Calculated properties

formula; space group; functional; result
Mg2Mo3O8; P63mc, No. 186; Boltzmann equation in r²SCAN+U; "off-diagonal share of the phonon thermal conductivity at 300 K in an r2SCAN+U BTE calculation 2.00 %; ratio of the largest to the smallest principal lattice thermal conductivity at 300 K in r2SCAN with a Hubbard U correction 1.9; lattice thermal conductivity along the least conductive direction at 300 K (r2SCAN+U) 12.07 W/m-K; r2SCAN+U average phonon linewidth-to-frequency ratio at 300 K 0.8 %; average lattice thermal conductivity at 300 K from the Boltzmann transport equation with r2SCAN+U 19.11 W/m-K"
CrTaO4; P2/c; Boltzmann equation in r²SCAN+U; "off-diagonal share of the phonon thermal conductivity at 300 K in an r2SCAN+U BTE calculation 2.00 %; r2SCAN+U average phonon linewidth-to-frequency ratio at 300 K 1.1 %"
CuZn2(AsO4)2; P-1; Boltzmann equation in r²SCAN+U; "off-diagonal share of the phonon thermal conductivity at 300 K in an r2SCAN+U BTE calculation 5.13 %; average phonon linewidth-to-frequency ratio at 300 K from the Boltzmann transport equation with r2SCAN+U 1.99 %"
Ni4O9Ta2; P-3c1, No. 165; Boltzmann equation in r²SCAN+U; "off-diagonal share of the phonon thermal conductivity at 300 K in an r2SCAN+U BTE calculation 5.44 %; average phonon linewidth-to-frequency ratio at 300 K from the Boltzmann transport equation with r2SCAN+U 2.10 %"